| Compound | Space group | System | Functional | Remark | Result |
|---|---|---|---|---|---|
| a Si vacancy with added 3 H near the interface of HfO2/SiO2 on Si(001) | - | 3.0 Å into the Si from interface 1, the upper (001) face of Si against SiO2 | DFT (r2SCAN) | one site in one model; a nearby site is lower; a lower state of another sort isn't counted; not checked against measurements | E$_{b}$ relative to 3 free H atoms (positive if bound), at fixed charge q = +1 9.48 eV; E$_{b}$ relative to 3 free H atoms (positive if bound), at fixed charge q = 0 9.46 eV; E$_{b}$ relative to 3 free H atoms (positive if bound), at fixed charge q = -1 9.09 eV; binding energy relative to 3 atomic H (positive if bound), E$_{F}$ = 0 at the Si VBM 9.48 eV; E$_{b}$ relative to 3 isolated H atoms (E$_{b}$ > 0 if bound), E$_{F}$ at midgap of Si 9.43 eV |
| Zr3Al | Pm-3m | interstitial O next to a vacancy of Al | PBEsol + defect scattering theory | not checked against measurements | dilute-limit defect resistivity per at.% 11.8 μΩ cm per at.% |
| cubic Y2O3 | Ia-3 | interstitial H next to interstitial O, charge -1, C1 symmetry, local vibrational mode: the highest of 5, mainly a stretch of O-H | RPBE at r2SCAN's lattice | rough, as the stretch pulls hard on its neighbours | mode frequency (harmonic) 2600 cm^-1 |
| bare (110)-oriented NiAl surface | - | ordered monolayer of the carboxylic acid C11H5F17O2 (R-COOH → RCOO* + ½ H2, R = 1H,1H,2H,2H-perfluorodecyl), Γ = 3.46 molecules nm⁻², 2/cell | rev-vdW-DF2 | not checked against measurements | SAM formation energy per molecule vs the unfunctionalized surface and gas-phase precursor (negative if exothermic) -2.16 eV; reaction energy per unit area relative to the uncoated surface and gas-phase molecules (negative = favorable) -7.5 eV/nm²; substrate work function before coating 4.92 eV |